Computed values

Sn5S2Se3 in R-3m, (11-20) surface, 8.4 Å film; PW91; CBM depth below vacuum: 3.79 eV
Al5 Ga1 Se3 Te3, 2D sheet; DFT (PBEsol) (remark: doubtful); CBM depth below vacuum: 3.62 eV
4H-germanium, (0001)-oriented surface, d_slab = 19.7 Å, hydrogen termination; DFT (PBEsol); CBM depth below vacuum: 4.18 eV
S5 Sc4 Se1, neutral V_{S} defect (site 3 of 5) in a sheet, 30-atom supercell; optB88-vdW (remark: doubtful); CBM depth below vacuum: 5.25 eV
Bi1 Ge1 Sb1 Te4 in R3m, 2D sheet, number of layers: 1; rVV10 (remark: doubtful); CBM depth below vacuum: 4.44 eV
zinc-blende cadmium(II) telluride, (110)-oriented surface, 4.6 Å thick film; PBEsol+D3; CBM depth below vacuum: 3.17 eV [lab value: CdTe (zinc blende, F-43m): electron affinity 4.3 eV]
Ge2Sb2Te5 (GST-225) in Cm, (010)-oriented surface, 6.1 Å thick film; hybrid DFT (HSE06); CBM depth below vacuum: 3.83 eV
Ga1 In1 Se2 in R3m, 2D sheet, number of layers: 1; PBE0@PBE (remark: doubtful); CBM depth below vacuum: 3.66 eV